First-principles data

Crystal & Space group & System & measured & Theory & Result \\
\hline
ZrNbNi6 & Pmm2 & - & - & PBEsol & volumetric mass density 9.06 g/cm³; formation energy with respect to competing phases 27 meV per atom; Fermi-level density of states 0.60 per eV per atom \\
Hf₃N₄ & Pnma & - & Hf3N4 (cubic (c-Hf3N4), I-43d): density 13.06 g/cm³ & r²SCAN & volumetric mass density 11.85 g/cm³; cohesive energy (E_coh) 7.36 eV/atom \\
ordered TiGe₁.₅Si₀.₅ & Pmma & - & - & r²SCAN & volumetric mass density 6.05 g/cm³; formation energy with respect to competing phases 53 meV per atom; cohesive energy (E_coh) 4.70 eV/atom; Fermi-level density of states 0.25 per eV per atom \\
SrZnSbF & P4/nmm & - & - & r²SCAN & volumetric mass density 5.58 g/cm³; cohesive energy (E_coh) 3.64 eV/atom \\
LaAgAlTaO6 & F-43m & - & - & r²SCAN & volumetric mass density 7.90 g/cm³; formation energy with respect to competing phases 98 meV per atom; cohesive energy (E_coh) 6.43 eV/atom \\
BeZn₅P₄ & Pmmn & - & - & r²SCAN & volumetric mass density 4.40 g/cm³; formation energy with respect to competing phases 20 meV per atom; cohesive energy (E_coh) 2.74 eV/atom \\
ZnAl₄ & R3̄m & - & - & r²SCAN & volumetric mass density 3.68 g/cm³; formation energy with respect to competing phases 12 meV per atom; cohesive energy (E_coh) 3.16 eV/atom; Fermi-level density of states 0.32 per eV per atom \\
Sr₅V₃O₁₃ & P3̄ & - & - & r2SCAN+U & volumetric mass density 4.15 g/cm³; formation energy with respect to competing phases -4 meV per atom \\
Sc₄Nb₄F₂₇ & I4/mmm & - & - & r²SCAN & volumetric mass density 3.31 g/cm³; formation energy with respect to competing phases 38 meV per atom; cohesive energy (E_coh) 5.53 eV/atom; Fermi-level density of states 0.05 per eV per atom \\
VO(AsO₄) & P4₂/mbc & - & - & r2SCAN+rVV10 & volumetric mass density 3.73 g/cm³; formation energy with respect to competing phases 33 meV per atom; cohesive energy (E_coh) 5.05 eV/atom \\
CaLaTaO₄F₂ & C2/c & - & - & r²SCAN & volumetric mass density 5.89 g/cm³; cohesive energy (E_coh) 6.72 eV/atom \\
CaBi₂O₄ & C2/m & - & - & r2SCAN+rVV10 & volumetric mass density 7.40 g/cm³; formation energy with respect to competing phases 27 meV per atom; cohesive energy (E_coh) 4.57 eV/atom \\
half-Heusler HfCoSb & - & - & - & r2SCAN+rVV10 & volumetric mass density 11.00 g/cm³; formation energy with respect to competing phases -251 meV per atom; cohesive energy (E_coh) 5.53 eV/atom \\
BeSiAs2 & Pna21 & - & - & r²SCAN & volumetric mass density 4.09 g/cm³; formation energy with respect to competing phases 13 meV per atom; cohesive energy (E_coh) 3.83 eV/atom \\
Y₃Ir₂In₃ & P6̄2m & - & - & r²SCAN & volumetric mass density 9.03 g/cm³; formation energy with respect to competing phases 48 meV per atom; cohesive energy (E_coh) 4.96 eV/atom; Fermi-level density of states 0.54 per eV per atom \\
Mg₄As₂Te & P6₃/mmc & - & - & r²SCAN & volumetric mass density 3.92 g/cm³; formation energy with respect to competing phases 40 meV per atom; cohesive energy (E_coh) 2.95 eV/atom \\
La₃Bi₅O₈I₄Cl₄ & Pmm2 & - & - & r2SCAN+rVV10 & volumetric mass density 7.04 g/cm³; formation energy with respect to competing phases 7 meV per atom; cohesive energy (E_coh) 4.55 eV/atom \\
CaZr₂ON₂ & I4/mmm & - & - & r²SCAN & volumetric mass density 5.89 g/cm³; formation energy with respect to competing phases 103 meV per atom; cohesive energy (E_coh) 6.59 eV/atom; Fermi-level density of states 0.21 per eV per atom \\
PdAl₂ & R3 & spin polarization neglected & - & r²SCAN & volumetric mass density 5.48 g/cm³; cohesive energy (E_coh) 4.42 eV/atom; Fermi-level density of states 0.19 per eV per atom \\
tetragonal Al₂S₃ & - & - & Al2S3 (wurtzite): density 2550 kg/m³ & HSE06+D3 & volumetric mass density 2.80 g/cm³; formation energy with respect to competing phases -67 meV per atom \\
Ni₄Ga₄Sn & P4/nmm & - & - & r²SCAN & volumetric mass density 8.64 g/cm³; formation energy with respect to competing phases 77 meV per atom; cohesive energy (E_coh) 3.99 eV/atom; Fermi-level density of states 0.38 per eV per atom \\
Ba₂TiO₃(O₂) & P2₁2₁2₁ & - & - & r²SCAN & volumetric mass density 5.26 g/cm³; formation energy with respect to competing phases 49 meV per atom; cohesive energy (E_coh) 5.73 eV/atom \\
ordered Sr₀.₅Ca₀.₅O & P4/mmm & - & - & r²SCAN & volumetric mass density 4.25 g/cm³; formation energy with respect to competing phases 54 meV per atom; cohesive energy (E_coh) 5.43 eV/atom \\
α-NaAlO₂ & - & - & density 3.61 g/cm³ (α-NaFeO2 type, high-pressure form, synthesised at 110 kbar and 900 C) & r²SCAN & volumetric mass density 3.63 g/cm³; formation energy with respect to competing phases 28 meV per atom; cohesive energy (E_coh) 5.37 eV/atom \\
Li₂BiSbSe₄ & R3̄m & - & - & r2SCAN+rVV10 & volumetric mass density 5.88 g/cm³; formation energy with respect to competing phases 7 meV per atom; cohesive energy (E_coh) 3.19 eV/atom \\
Cs₂InBr₅ & Pnma & - & - & r2SCAN+rVV10 & volumetric mass density 4.47 g/cm³; formation energy with respect to competing phases 11 meV per atom; cohesive energy (E_coh) 3.03 eV/atom \\
Li3Ca2PN4 & P-3m1 & - & - & r²SCAN & volumetric mass density 2.87 g/cm³; formation energy with respect to competing phases 54 meV per atom; cohesive energy (E_coh) 4.12 eV/atom \\
Li12Cu10Te11 & P1 & - & - & r2SCAN+rVV10 & volumetric mass density 5.70 g/cm³; formation energy with respect to competing phases 31 meV per atom; cohesive energy (E_coh) 3.32 eV/atom \\
La4NiS3 & P2/c & - & - & r²SCAN & volumetric mass density 5.71 g/cm³; formation energy with respect to competing phases 54 meV per atom; cohesive energy (E_coh) 5.49 eV/atom; Fermi-level density of states 0.54 per eV per atom \\
C14 TiCr₂ & - & spin polarization neglected & - & r²SCAN & volumetric mass density 6.34 g/cm³; cohesive energy (E_coh) 3.77 eV/atom; Fermi-level density of states 0.535 per eV per atom \\
HfSnO₄ & P2₁2₁2 & - & - & r²SCAN & volumetric mass density 8.29 g/cm³; formation energy with respect to competing phases 37 meV per atom; cohesive energy (E_coh) 6.30 eV/atom \\
CsSbF₆ & R3̄ & - & - & r²SCAN & volumetric mass density 4.23 g/cm³; formation energy with respect to competing phases -101 meV per atom \\